First-principles data

With r2SCAN+rVV10, we obtain for Cl/GaAs(110) with 4.4 Cl atoms nm⁻² adsorbed on the originally clean surface (cell area 1.35 nm²) (remark: a rebuilt layer, which a real surface needn't reach; from a provisional projection) a mean ICOHP of the intact Ga–As back bonds before modification, for surface Ga bonded to 1 Cl of the added atoms of -5.17 eV and a back-bond strength as mean ICOHP after modification, intact Ga–As bonds of surface Ga bonded to 1 added Cl of -4.79 eV.